At the HSEsol level, an ultrathin sheet of silicon monophosphide (two layers, turned 180°, P over Si) shows a calculated band gap of 1.6 eV. According to r²SCAN, C14 Nb2Co3Si has a heat of formation of -0.4 eV atom⁻¹. At the MN15-L level, orthorhombic NbSiC2 in Pmc21 shows a density of states N(E) averaged over approximately EF ± 0.4 eV of 0.357 states/eV per atom. According to mBJ, hexagonal YBiIn2O6 in P-6m2 (2 + 2 superlattice) has a conduction-band effective mass of 0.69 m_e. According to PBEsol+DMFT, orthorhombic Ta3FeNi in Cmmm (1 + 1 superlattice) has a calculated band gap of 0.0 eV. According to HISS, orthorhombic cobalt monogermanide in Pnma has a density of states N(E) averaged over approximately EF ± 0.4 eV of 0.420 states/eV per atom. According to optPBE-vdW, monoclinic HfZrI4Cl2 in C2 (1 + 1 superlattice) (remark: doubtful) has a density of states N(E) averaged over approximately EF ± 0.4 eV of 0.540 states/eV per atom. According to GGA-PBEsol, trigonal SrCaO2 in P-3m1 (3 + 3 superlattice) has a heat of formation of -2.9 eV atom⁻¹. According to GGA-PBEsol, orthorhombic VPdPt in Pmmm (1 + 1 superlattice) has an elastic Debye temperature θD of 392.2 K. At the PET-OMat-S (machine-learned potential) level, Co2CuPtNi2Si6 in Pc (2 + 2 superlattice) shows a G_VRH of 31.03 GPa, a Young's modulus E in the Hill approximation of 87.39 GPa, a VRH Poisson's ratio of 0.408, a longitudinal wave speed cL in a polycrystal of 5.431 km/s, a transverse wave speed cT in a polycrystalline solid of 2.140 km/s and an elastic Debye temperature θD of 303.0 K. According to HSE, tetragonal Y2MoO2 in I4/mmm has a net spin moment of 0.8 μ_B/atom. At the HSE level, tetragonal YbNiPtAs2 in P4/mmm (2 + 2 superlattice) shows a calculated band gap of 0.0 eV. At the PET-OMat-S (machine-learned potential) level, monoclinic In4SbAs2P in Pm (2 + 2 superlattice) shows a G_VRH of 23.52 GPa, a Young's modulus E in the Hill approximation of 60.19 GPa, a VRH Poisson's ratio of 0.280, a calculated Vickers hardness (empirical relation) of 3.551 GPa, a longitudinal wave speed cL in a polycrystal of 3.851 km/s and a transverse wave speed cT in a polycrystalline solid of 2.129 km/s. According to GGA-PBEsol, Nb5Ru in C2/m has a density of states N(E) averaged over approximately EF ± 0.4 eV of 0.721 states/eV per atom. At the r2SCAN+D3(BJ) level, trigonal Ga4TeSeS2 in P3m1 (1 + 1 superlattice) shows a conduction-band effective mass of 0.19 m_e. According to r2SCAN+D3(BJ), PtSeS in P3m1 has a calculated band gap of 0.2 eV.